Computed values

a mean-field microkinetic model on optB88-vdW//rev-vdW-DF2 (worse than guessing on published processes) predicts that thermal ALD of MoSi2 on Mo/Si-terminated tetragonal MoSi2(110) from Mo((CH3)3CN)2(N(CH3)2)2, then Si2H6 (doses: 10 Pa for 2 s then 100 Pa for 10 s, with 5 s purges) (remark: this model missed its lab check; growth from the precursor alone may be false; the model has no sink for the precursor's carbon, so any that stays limits growth; saturation is unsure, as dense layers rebuild the surface; no growth of MoSi2, with solid Si3N4 favoured; that may be false, as this functional puts deposition too far uphill) has a net per-cycle Mo growth at 100 °C of 0.00 atoms/nm² and a net per-cycle Si growth at 100 °C of 0.00 atoms/nm².